Computed values

Compound, Symmetry, System, Method, Result, measured
hexagonal Cr₃Fe₃BP₂, P6̄2m, -, r²SCAN, density 6.67 g/cm³; energy above competing phases 82 meV/atom; cohesive energy 4.51 eV/atom; states at Fermi level 0.39 per eV per atom, -
orthorhombic BaZnSnSe₄, Pnnm, -, r²SCAN, density 4.93 g/cm³; energy above competing phases -12 meV/atom; cohesive energy 3.56 eV/atom, BaZnSnSe4 (orthorhombic): density = 5.081 g/cm³ (calculated from X-ray cell)
rhombohedral Sr₃TaO₅, R3, -, r²SCAN, density 5.90 g/cm³; energy above competing phases 80 meV/atom; cohesive energy 6.10 eV/atom, -
monoclinic AlB₂O₄(OH), P2₁/c, -, r²SCAN, density 3.28 g/cm³; energy above competing phases 42 meV/atom; cohesive energy 6.11 eV/atom, -
orthorhombic Ba₃HfO₅, Aem2, -, r²SCAN, density 6.89 g/cm³; energy above competing phases 10 meV/atom; cohesive energy 6.23 eV/atom, -
cubic HfTiMn₂, Fm3̄m, -, r²SCAN, density 8.57 g/cm³; energy above competing phases 101 meV/atom; cohesive energy 4.42 eV/atom; states at Fermi level 1.35 per eV per atom, -
Ba2Sr6Ti5Re3O24, C2/m, -, r2SCAN+U, density 6.51 g/cm³; energy above competing phases 52 meV/atom, -
tetragonal indium orthovanadate, I4₁/a, -, r²SCAN, density 5.81 g/cm³; energy above competing phases 47 meV/atom; cohesive energy 5.31 eV/atom, InVO4 (phase not stated): density = 4.61 g/cm³ (crystalline phase)
hexagonal Cm₆NiSb₂, P6̄, -, r²SCAN, density 11.58 g/cm³; energy above competing phases 104 meV/atom; cohesive energy 4.16 eV/atom; states at Fermi level 0.66 per eV per atom, -
NbGe6, P-1, -, r²SCAN, density 6.26 g/cm³; energy above competing phases 112 meV/atom; cohesive energy 4.27 eV/atom; states at Fermi level 0.22 per eV per atom, -
SrCuMn2O5, P2/c, -, r2SCAN+U, density 5.45 g/cm³; energy above competing phases 47 meV/atom, -
orthorhombic nickel(IV) oxide, Pnnm, -, r2SCAN+U, density 5.46 g/cm³, -
orthorhombic BiAlRuTe₅, Pnma, -, r2SCAN+rVV10, density 6.91 g/cm³; energy above competing phases 148 meV/atom; cohesive energy 3.44 eV/atom, -
Sc2IrO5, P2/m, no spin, r²SCAN, density 6.57 g/cm³; cohesive energy 6.37 eV/atom; states at Fermi level 0.219 per eV per atom, -
monoclinic GeNb₂O₇, C2/c, -, r2SCAN+rVV10, density 5.62 g/cm³; energy above competing phases 45 meV/atom; cohesive energy 6.33 eV/atom, -
orthorhombic rhodium diselenide, Pnnm, -, r2SCAN+rVV10, density 7.57 g/cm³; cohesive energy 4.20 eV/atom; states at Fermi level 0.794 per eV per atom, "RhSe2 (pyrite, Pa-3): density = 8.03 g/cm³ (powder, experimental density)"
tetragonal RbNaO, P4/nmm, -, r²SCAN, density 3.88 g/cm³; energy above competing phases -6 meV/atom; cohesive energy 2.77 eV/atom, -
hexagonal Mg₅Se₃S₂, P6₃/mmc, -, r2SCAN+rVV10, density 3.65 g/cm³; energy above competing phases 36 meV/atom; cohesive energy 3.86 eV/atom, -
Bi3GaSe6, P21/m, -, r²SCAN, density 6.55 g/cm³; energy above competing phases 17 meV/atom; cohesive energy 2.97 eV/atom, -
rhombohedral NaInSnSb, R3̄m, -, r2SCAN+rVV10, density 4.93 g/cm³; energy above competing phases 34 meV/atom; cohesive energy 2.76 eV/atom; states at Fermi level 0.01 per eV per atom, -
Y3MoN5, P21/m, -, r²SCAN, density 5.34 g/cm³; energy above competing phases 10 meV/atom; cohesive energy 6.14 eV/atom, -
monoclinic MnAuF₃, P2₁/c, -, r2SCAN+U, density 7.61 g/cm³; energy above competing phases 37 meV/atom; states at Fermi level 0.09 per eV per atom, -
WSi2O7, C2, -, r2SCAN+rVV10, density 4.62 g/cm³; energy above competing phases 15 meV/atom, -
Ta2Se3, P21/m, -, r2SCAN+rVV10, density 9.97 g/cm³; cohesive energy 5.83 eV/atom; states at Fermi level 0.376 per eV per atom, "density = 10.04 g/cm³ (Mo2S3 type, X-ray density, X-ray diffraction)"
SbI2Cl, Pnma, -, r2SCAN+rVV10, density 4.46 g/cm³; energy above competing phases 42 meV/atom; cohesive energy 2.32 eV/atom, -
Sn2GeO4, P21/c, -, r2SCAN+rVV10, density 5.28 g/cm³; energy above competing phases 148 meV/atom; cohesive energy 4.73 eV/atom, -
monoclinic Ni₂Au₂Se₅, P2₁/c, -, r2SCAN+rVV10, density 8.28 g/cm³; energy above competing phases 38 meV/atom; cohesive energy 3.65 eV/atom; states at Fermi level 0.28 per eV per atom, -
T′-neodymium copper oxide, -, -, r²SCAN, density 7.22 g/cm³; energy above competing phases -17 meV/atom, density = 7.3 g/cm³ (tetragonal)
hexagonal Cu₃GeO₅, P6₃/mmc, -, r²SCAN, density 5.42 g/cm³; energy above competing phases 287 meV/atom; cohesive energy 4.14 eV/atom; states at Fermi level 0.65 per eV per atom, -
In2GeO2, Immm, -, r²SCAN, density 6.00 g/cm³; energy above competing phases 318 meV/atom; cohesive energy 3.79 eV/atom; states at Fermi level 0.35 per eV per atom, -
Te2SO3, P1, -, r2SCAN+rVV10, density 4.55 g/cm³; energy above competing phases 62 meV/atom; cohesive energy 3.61 eV/atom; states at Fermi level 0.12 per eV per atom, -
orthorhombic Se₂Br, Pnma, -, r2SCAN+rVV10, density 4.89 g/cm³; cohesive energy 2.34 eV/atom, -